{"formula": "Sr4RhPt (001)", "sg": "C2/c", "case": "11.1 Å thick film", "xc": "DFT-r2SCAN", "⟨d_NN⟩ [Å]": 2.965, "film thickness (nucleus to nucleus) [Å]": 9.884, "shortest interatomic contact [Å]": 2.764}
{"formula": "CaFe2Si2 (101)", "sg": "I4/mmm", "case": "10.8 Å thick film", "xc": "DFT-r2SCAN", "⟨d_NN⟩ [Å]": 2.408, "film thickness (nucleus to nucleus) [Å]": 9.968, "shortest interatomic contact [Å]": 2.219}
{"formula": "nickel disulfide", "sg": "P21/c", "case": "two-dimensional crystal, number of layers: 4", "xc": "r2SCAN+rVV10", "⟨d_NN⟩ [Å]": 2.134, "separation of the outermost nuclei along the surface normal [Å]": 11.74, "mean interlayer spacing ⟨d⟩ [Å]": 3.521}
{"formula": "SrMg2Sn2 (100)", "sg": "P4/nmm", "case": "7.1 Å thick film", "xc": "DFT-r2SCAN", "⟨d_NN⟩ [Å]": 2.932, "film thickness (nucleus to nucleus) [Å]": 5.365, "shortest interatomic contact [Å]": 2.740}
{"formula": "MoPd2 (0001)", "sg": "R-3m", "case": "13.4 Å thick film", "xc": "DFT-r2SCAN", "⟨d_NN⟩ [Å]": 2.723, "film thickness (nucleus to nucleus) [Å]": 11.19, "shortest interatomic contact [Å]": 2.714}
{"formula": "K2HgGeSe4 (100)", "sg": "I-42m", "case": "4.0 Å thick film", "xc": "DFT-HSE06", "⟨d_NN⟩ [Å]": 2.677, "film thickness (nucleus to nucleus) [Å]": 2.472, "shortest interatomic contact [Å]": 2.388}
{"formula": "Ca2MgO3", "sg": "P-3m1", "case": "(11-20) surface, 9.7 Å film", "xc": "DFT-HSE06", "⟨d_NN⟩ [Å]": 2.151, "film thickness (nucleus to nucleus) [Å]": 8.291, "shortest interatomic contact [Å]": 1.978}
{"formula": "BaZn", "sg": "Pm-3m", "case": "(110) surface, 5.6 Å film", "xc": "DFT-r2SCAN", "⟨d_NN⟩ [Å]": 3.253, "film thickness (nucleus to nucleus) [Å]": 3.047, "shortest interatomic contact [Å]": 3.253}
{"formula": "SnPt3S8", "sg": "P2/m", "case": "two-dimensional crystal, number of layers: 3", "xc": "HSE06+D3", "⟨d_NN⟩ [Å]": 2.384, "separation of the outermost nuclei along the surface normal [Å]": 14.01, "mean interlayer spacing ⟨d⟩ [Å]": 5.586}
{"formula": "RuRh2Pt (100)", "sg": "I-4m2", "case": "5.7 Å thick film", "xc": "DFT-r2SCAN", "⟨d_NN⟩ [Å]": 2.637, "film thickness (nucleus to nucleus) [Å]": 3.700, "shortest interatomic contact [Å]": 2.620}
{"formula": "americium oxychloride (100)", "sg": "P4/nmm", "case": "5.9 Å thick film", "xc": "DFT-PBEsol", "⟨d_NN⟩ [Å]": 2.458, "film thickness (nucleus to nucleus) [Å]": 3.986, "shortest interatomic contact [Å]": 2.189}
{"formula": "NbW4Mo (11-20)", "sg": "P3m1", "case": "6.7 Å thick film", "xc": "DFT-r2SCAN", "⟨d_NN⟩ [Å]": 2.687, "film thickness (nucleus to nucleus) [Å]": 4.657, "shortest interatomic contact [Å]": 2.668}
{"formula": "ScNi2Ge2 (100)", "sg": "I4/mmm", "case": "7.7 Å thick film", "xc": "DFT-r2SCAN", "⟨d_NN⟩ [Å]": 2.391, "film thickness (nucleus to nucleus) [Å]": 6.389, "shortest interatomic contact [Å]": 2.269}
{"formula": "Zr3In2Al", "sg": "P4/mmm", "case": "(110) surface, 6.5 Å film", "xc": "DFT-r2SCAN", "⟨d_NN⟩ [Å]": 3.026, "film thickness (nucleus to nucleus) [Å]": 4.605, "shortest interatomic contact [Å]": 2.913}
{"formula": "HfTi2Al2", "sg": "P4/mbm", "case": "(100) surface, 3.7 Å film", "xc": "DFT-r2SCAN", "⟨d_NN⟩ [Å]": 2.753, "film thickness (nucleus to nucleus) [Å]": 2.179, "shortest interatomic contact [Å]": 2.686}
{"formula": "YPtZnAl2 (100)", "sg": "I4mm", "case": "8.2 Å thick film", "xc": "DFT-r2SCAN", "⟨d_NN⟩ [Å]": 2.576, "film thickness (nucleus to nucleus) [Å]": 6.385, "shortest interatomic contact [Å]": 2.430}
{"formula": "Fe5PtPd4 (101)", "sg": "P4/mmm", "case": "10.6 Å thick film", "xc": "DFT-r2SCAN", "⟨d_NN⟩ [Å]": 2.553, "film thickness (nucleus to nucleus) [Å]": 10.12, "shortest interatomic contact [Å]": 2.409}
{"formula": "Ru2Co3", "case": "(001)-cut slab, t_film ≈ 13 Å, surface ∥ parent {110}_cubic, outermost Ru → Ir", "xc": "DFT-PBEsol", "⟨d_NN⟩ [Å]": 2.434, "separation of the outermost nuclei along the surface normal [Å]": 11.13, "distance from a substituted site to the nearest host atom in the film [Å]": 2.438}
{"formula": "Li2Nb2Se3S (11-20)", "sg": "P3m1", "case": "5.2 Å thick film", "xc": "DFT-r2SCAN", "⟨d_NN⟩ [Å]": 2.477, "film thickness (nucleus to nucleus) [Å]": 4.030, "shortest interatomic contact [Å]": 2.347}
{"formula": "Ti2Mo2N3 (100)", "sg": "I4/mmm", "case": "4.2 Å thick film", "xc": "DFT-r2SCAN", "⟨d_NN⟩ [Å]": 2.068, "film thickness (nucleus to nucleus) [Å]": 2.415, "shortest interatomic contact [Å]": 2.046}
{"formula": "MgTi4InN2", "sg": "P-6m2", "case": "(11-20) surface, 4.6 Å film", "xc": "DFT-r2SCAN", "⟨d_NN⟩ [Å]": 2.221, "film thickness (nucleus to nucleus) [Å]": 3.308, "shortest interatomic contact [Å]": 1.919}
{"formula": "YNi4Sb2 (100)", "sg": "P42/mnm", "case": "3.7 Å thick film", "xc": "DFT-r2SCAN", "⟨d_NN⟩ [Å]": 2.436, "film thickness (nucleus to nucleus) [Å]": 3.351, "shortest interatomic contact [Å]": 2.280}
{"formula": "MgZnS2", "sg": "I-42d", "case": "(110) surface, 7.8 Å film", "xc": "DFT-r2SCAN", "⟨d_NN⟩ [Å]": 2.308, "film thickness (nucleus to nucleus) [Å]": 6.195, "shortest interatomic contact [Å]": 2.242}
{"formula": "MgPb3S3Se (010)", "sg": "Cm", "case": "4.1 Å thick film", "xc": "DFT-HSE06", "⟨d_NN⟩ [Å]": 2.598, "film thickness (nucleus to nucleus) [Å]": 2.772, "shortest interatomic contact [Å]": 2.486}
{"formula": "Sc5GeS4", "case": "(110)-cut slab, t_film ≈ 12 Å, surface ∥ parent {210}_cubic, outermost Sc → In", "xc": "DFT-PBEsol", "⟨d_NN⟩ [Å]": 2.573, "separation of the outermost nuclei along the surface normal [Å]": 11.68, "distance from a substituted site to the nearest host atom in the film [Å]": 2.850}
{"formula": "IrRhCoNi (11-20)", "sg": "R3m", "case": "3.9 Å thick film", "xc": "DFT-PBEsol", "⟨d_NN⟩ [Å]": 2.379, "film thickness (nucleus to nucleus) [Å]": 2.490, "shortest interatomic contact [Å]": 2.223}
{"formula": "VMoN2 (11-20)", "sg": "P-6m2", "case": "5.6 Å thick film", "xc": "DFT-r2SCAN", "⟨d_NN⟩ [Å]": 1.996, "film thickness (nucleus to nucleus) [Å]": 4.022, "shortest interatomic contact [Å]": 1.919}
{"formula": "Cs2K2CdP2", "sg": "R-3m", "case": "(11-20) surface, 14.4 Å film", "xc": "DFT-HSE06", "⟨d_NN⟩ [Å]": 2.984, "film thickness (nucleus to nucleus) [Å]": 12.19, "shortest interatomic contact [Å]": 2.400}
{"formula": "Nb3Ru4Al (110)", "sg": "P4/mmm", "case": "8.7 Å thick film", "xc": "DFT-r2SCAN", "⟨d_NN⟩ [Å]": 2.590, "film thickness (nucleus to nucleus) [Å]": 6.922, "shortest interatomic contact [Å]": 2.474}
{"formula": "Mg4PdAu2", "sg": "R-3m", "case": "(0001) surface, 21.9 Å film", "xc": "DFT-r2SCAN", "⟨d_NN⟩ [Å]": 2.749, "film thickness (nucleus to nucleus) [Å]": 20.10, "shortest interatomic contact [Å]": 2.741}
{"formula": "Ti2N2S", "sg": "Cmc21", "case": "(010) surface, 5.9 Å film", "xc": "DFT-HSE06", "⟨d_NN⟩ [Å]": 1.893, "film thickness (nucleus to nucleus) [Å]": 4.952, "shortest interatomic contact [Å]": 1.720}
{"formula": "IrPTe (001)", "sg": "P213", "case": "9.0 Å thick film", "xc": "DFT-HSE06", "⟨d_NN⟩ [Å]": 2.378, "film thickness (nucleus to nucleus) [Å]": 7.620, "shortest interatomic contact [Å]": 2.275}